DFT results

## reaction CH3OH* → CH3* + OH* on Ru(0001) precovered with 1.3 cod per nm², 1.59 nm² cell, cod: 1,5-cyclooctadiene
r2SCAN+rVV10//rev-vdW-DF2 results
remark: not checked against measurements
reaction energy (each species adsorbed separately): -0.83 eV